| Formula | Symmetry | Case | Theory | Remark | Result |
|---|---|---|---|---|---|
| β-ZrF4(100) with one added ZrF4 unit | - | reaction Zr* + F* + C2H6(g) → Zr(C2H5)* + HF(g) at the added Zr atom (originally bonded to 6 F), 1.54 nm² cell | HSE06-D3(BJ)//r2SCAN+rVV10 | not checked against measurements | reaction energy of the ligand's uptake 1.95 eV |
| amorphous Al2O3 on β-Ga2O3(-201) | - | Ga atom (bonded to 3 O at 1.78 to 1.81 Å and 1 F at 1.95 Å; bonded to the added F; 0.5 Å into the β-Ga2O3 from the interface) at an O vacancy with added F (charge +1; 1.1 Å into the β-Ga2O3 from the interface) in a stack | HSE06 ΔSCF | atoms' shifts narrowly missed their lab check; one small model of the interface; the glass has partly ordered | core-level Ga 2p binding-energy shift (relative to the mean line inside the β-Ga2O3 without the defect) 0.92 eV |
| HCOO adsorbed on the Ru(0001) surface at an ethylbenzene precoverage of 1.3 nm⁻² | - | 1.59 nm² cell, PhEt: ethylbenzene | rev-vdW-DF2 | - | net Bader charge on the adsorbate -0.65 e; work function change on adsorption -0.09 eV; highest harmonic wavenumber of the adsorbate 2918 cm-1 |
| the gas-phase ion-pair formation e⁻ + ZnMe(iPr) → ZnMe⁻ + iPr⁺ + e⁻ | - | - | ωB97M-V//ωB97X-D3(BJ) | not checked against measurements | thermochemical threshold energy at 0 K 9.08 eV |
| monoclinic gallia | - | C dopant on an O site (C_O), on the O site with 3 Ga neighbours at a mean 1.87 Å, net spin 1 μB at charge +5 and 0 μB at charge +4 | HSE06 | it has rearranged away from the named sites; the same atoms are lower as another defect; an unsure charge correction; such values missed their lab check | relaxation energy (charge +5, from the geometry of charge +4) 1.33 eV; relaxation energy (charge +4, from the geometry of charge +5) 2.27 eV |
| amorphous InGaZnO4 | - | O atom (bonded to 1 In, 1 Ga and 2 Zn; 2.67 Å from the defect) at an O vacancy (charge +2; the missing O was bonded to 2 In and 2 Ga; nearest metals Ga at 2.2 Å, In at 2.3 Å, Ga at 2.3 Å, In at 2.7 Å and Zn at 3.0 Å) | r2SCAN | not checked against measurements; a learned potential made the glass; includes a lasting rearrangement of the glass; without the cell's charged background, about 0.2 eV higher per unit of positive charge; with the core hole its sign may differ | initial-state O 1s binding-energy shift (relative to its element's mean in the defect-free film) 0.22 eV; initial-state O 1s binding-energy shift (relative to the same atom without the defect) 0.40 eV |
| monoclinic hafnium dioxide | P21/c | Br dopant on an O site (Br_O), on the O site with 3 Hf neighbours at a mean 2.08 Å, net spin 1 μB at charge +4 and 0 μB at charge +3 | r2SCAN | it has rearranged away from the named sites; one charge is never the lowest (negative U); one charge would lose its carrier to a band; the host also self-traps holes; from an extrapolated curve; such barriers missed their lab check, and real ones can be far lower | Marcus capture barrier (hole capture at charge +3) 0.57 eV |
| atomic Ni adsorbed on Al/Ni-terminated NiAl(110) precovered with 2.1 I per nm² | - | 0.94 nm² cell | RPBE//rev-vdW-DF2 | the same calculation in rev-vdW-DF2 missed its lab check on clean surfaces | formation energy (against Ni(s)) 0.53 eV; change in adsorption energy from the clean surface (positive if weaker) -0.34 eV |
| slab of Ge(110) whose top-layer atoms are each capped with one H | - | etch step (*Ge)(*GeH)2GeH + H2O(g) + H2O(g) → (*Ge)(*GeH)GeH(OH) + *GeH2 + H2O(g) (H2O breaking the Ge-Ge chain bond, with a second H2O as the proton's relay), 1.36 nm² cell | HSE06-D3(BJ)//r2SCAN+rVV10 | not checked against measurements | co-adsorption energy of both molecules before reaction (negative if bound) -0.49 eV; reaction energy (from the separated reactants to the separated products) 1.05 eV; reaction energy (from the separated reactants to the adsorbed products, before desorption) 0.75 eV; desorption energy of the gaseous product 0.31 eV |
| tantalum disilicide (TaSi2) | P6222 | free-standing 0.44 nm thick (0001) film, 2 atomic layers, 300 K, current along [10-10] | r2SCAN | not checked against measurements | ballistic conductance per width (Fermi level shifted by -0.2 eV) 3.76 G₀/nm; ballistic conductance per width (Fermi level shifted by -0.1 eV) 4.44 G₀/nm; ballistic conductance per width (Fermi level shifted by +0.1 eV) 4.29 G₀/nm; ballistic conductance per width (Fermi level shifted by +0.2 eV) 3.55 G₀/nm |
| MoI4 (g) + 2 CH3OH (g) = Mo (s) + 2 HCHO (g) + 4 HI (g) | - | - | RPBE//rev-vdW-DF2 | this method missed its lab check, putting depositions too far uphill | electronic reaction energy 3.29 eV; reaction free energy with each gas at 1 bar (200 °C) 0.84 eV; reaction free energy with each gas at 1 bar (300 °C) 0.47 eV; reaction free energy with each gas at 1 bar (400 °C) 0.09 eV |
| gas-phase reaction Ru(tmm)(CO)2 + C6H5OH → RuH(OC6H5)(tmm)(CO)2 | - | second reactant: a molecular model of a phenolic hydroxyl; surface modeled: an oxidised carbon mask, or a resist; tmm: trimethylenemethane | transition-state theory with Eckart tunneling on PW6B95-D3(BJ)//ωB97X-D3(BJ) (ωB97X-V for some structures) | not checked against measurements; in ωB97M-V at 300 °C it's limited by the product's own Gibbs energy, so only an upper bound; a species has a lower, rearranged form; a lower saddle may exist; needs a change of spin, so may be far slower; a species is a high-lying triplet, not what would really form | log10 of the rate constant in cm³ molecule⁻¹ s⁻¹ (100 °C, singlet path, high-pressure limit) -36.2; log10 of the rate constant in cm³ molecule⁻¹ s⁻¹ (200 °C, singlet path, high-pressure limit) -31.4; log10 of the rate constant in cm³ molecule⁻¹ s⁻¹ (300 °C, singlet path, high-pressure limit) -28.2; log10 of the rate constant in cm³ molecule⁻¹ s⁻¹ (400 °C, singlet path, high-pressure limit) -26.0 |
| F atom transfer from adsorbed CF3CCHC(CF3)O to the Al-terminated θ-CuAl2(001) surface, leaving CF3CCHC(CF2)O* | - | - | rev-vdW-DF2 | - | C-F distance in the transition state (breaking bond) 1.59 Å; magnitude of the transition state's imaginary frequency (rigid slab) 432 cm-1; net Bader charge on the adsorbate in the transition state -2.73 e; zero-point correction to the forward barrier -0.06 eV |
| gaseous MoO2F2 | - | name: difluorodioxomolybdenum | B2GP-PLYP-D3(BJ)//ωB97X-D3(BJ) | not checked against measurements; spin-contaminated | vertical ionization energy 13.01 eV; adiabatic ionization energy 12.55 eV |
| Al(CH3CH(CH2)CH3)(Me-amd)(ads) → Al(CH3CH(CH2)CH3)(ads) + Me-amd(ads) on Al3Sc(111) (Al/Sc termination) | - | Me-amd: N,N'-dimethylacetamidinate | rev-vdW-DF2 | this method puts whole depositions too far uphill | reaction energy (each species adsorbed separately) 0.06 eV |
| CHCHCHC adsorbed on Ru/Si-terminated CsCl-type RuSi(110) | - | - | rev-vdW-DF2 | - | shortest bond from adsorbate C to surface Si 1.82 Å; shortest bond from adsorbate C to surface Ru 2.09 Å; longest C-C bond length within the adsorbate 1.45 Å; C-H bond length within the adsorbate 1.10 Å |
| ordered Ge0.25Si0.75 | P-4m2 | B dopant on a Ge site (B_Ge), an ordered alloy, in the growth that favours it most, with chemical potentials relative to the elements of -0.06 eV for B and 0 eV for Ge | r2SCAN with HSE06 band edges + a hydrogenic model with r2SCAN's band mass | not checked against measurements | formation energy with Fermi level at valence band top (charge 0) 1.12 eV |
| second transition state in the aqueous cleavage of the Ge-H bond of GeH(SiH3)F-H (a cluster model of SiGe) by F⁻ | - | 3 further explicit waters, etchant at 1 mol/L, associative path; at this point: Ge-F forms, Ge-H breaks and 2 H transfers | B3LYP-D4/C-PCM | - | Ge-H distance (bond to the leaving group) 1.920 Å; magnitude of the imaginary frequency 1123 cm-1 |
| bare (111)-oriented copper surface | - | S atom (in CH3S; bonded to C, and to 2 Cu of the surface; one of 2 alike) of reacted Me2S2 (split into 2 × CH3S (on Cu)), coverage 1.14 per nm² | PBEsol ΔSCF on r2SCAN+rVV10 geometries | its lab check passed, but had no case like this; other products may be lower | core-level S 2p3/2 binding energy (from the Fermi level, calibrated to one measured line) 161.87 eV |
| the 180° domain wall on (11-20) in wurtzite Al0.833Mg0.083Zr0.083N | - | the armchair inversion boundary, one random arrangement of 240 sites | HSE06 on r2SCAN+rVV10 geometries | not checked against measurements | wall energy 250 mJ/m²; mean barrier for the wall to move one step, held flat 228 mJ/m² |
| Na + Rh system (two neutral atoms in free space) | - | lowest electronic state found | scalar-relativistic r2SCAN | - | energy of the next electron configuration found above the lowest (0.7 Å apart) 0.59 eV; energy of the next electron configuration found above the lowest (0.8 Å apart) 0.92 eV; energy of the next electron configuration found above the lowest (1.5 Å apart) 0.54 eV; energy of the next electron configuration found above the lowest (1.6 Å apart) 0.01 eV; energy of the next electron configuration found above the lowest (1.8 Å apart) 0.37 eV; energy of the next electron configuration found above the lowest (2 Å apart) 0.31 eV |
| tungsten (W) | Im-3m | in shear on (110) along [1-11], other stresses relaxed | RPBE | - | true shear stress (at 19.2% shear strain) 16.7 GPa; true shear stress (at 21% shear strain) 16.3 GPa |
| interstitial H near the interface of SiO2 on Si(110) | - | 5.2 Å into the amorphous SiO2 from interface 2, bonded to 1 O at charge +1, bonded to 1 Si at charge -1 | HISS | one site in one model; the same calculation in HSE06 missed its lab check | transition level above valence band of Si (+1/-1) 1.38 eV |
| a-InGaZnO (In:Ga:Zn = 3:2:1) | - | In atom (neighbours O at 2.14, 2.16, 2.16, 2.18 and 2.24 Å; nearest metal Ga at 3.12 Å; 2.05 Å from the defect) at an O vacancy (charge +2; the missing O was bonded to 2 In and 1 Ga; nearest metals In at 2.0 Å, In at 2.4 Å, Ga at 2.6 Å, Ga at 3.0 Å and Ga at 3.4 Å) | r2SCAN | such values missed their lab check, which had only other elements; a learned potential made the glass | quadrupole coupling C_Q of ¹¹⁵In 191 MHz; field-gradient asymmetry η 0.43 |